First-principles data

iridium diselenide (space group P-3m1) was studied in DFT-LDA, where its density of states at the Fermi level equals 0.602 states/eV per atom and its mean Fermi velocity equals 4.534 10⁵ m/s.

CsIn4Se3 (space group P4/mmm) was studied in RPBE, where its density of states at the Fermi level equals 0.378 states/eV per atom.

Within r2SCAN meta-GGA, B2NSb (space group P3m1) (+1% biaxial strain in the (0001) plane) is found to have a density of states at the Fermi level of 0.202 states/eV per atom.

PbGe (space group F-43m) (P = 4 GPa) was studied in r2SCAN meta-GGA, where its density of states at the Fermi level equals 0.108 states/eV per atom.